Computed values

crystal & symmetry & system & functional & remark & vacuum work function [eV] \\
\hline
Yb2Cr2C3 & C2/m & (20-1) surface, ending in Yb over C & DFT (r2SCAN) & - & 2.94 \\
YbRhSn (0001) surface & No. 189 & Rh$_{2}$Sn$_{3}$-terminated, with Yb$_{3}$Rh beneath & DFT (r2SCAN) & - & 4.55 \\
Hf$_{3}$NbC$_{2}$N$_{2}$ (0001) surface & No. 166 & terminated by half a layer of Hf, with N beneath & DFT (r2SCAN) & - & 4.24 \\
(O$_{2}$)PdF$_{5}$ (013) surface & No. 1 & terminated by O2F (out of (O2)PdF5), with O2PdF4 (out of (O2)PdF5) and (O2)PdF5 beneath & r2SCAN+rVV10 & The work function lies outside the usual range, so it may be wrong & 7.73 \\